| crystal | space group | system | method | separation of the niobium–aluminum neighbours most extended by the load when sheared to 17.5% strain [Å] | separation of the niobium–aluminum neighbours most extended by the load when sheared to 21% strain [Å] |
|---|---|---|---|---|---|
| NbAl3 | I4/mmm | D022 structure, in shear on (001) along [010], other stresses relaxed | r²SCAN | 3.229 | 3.316 |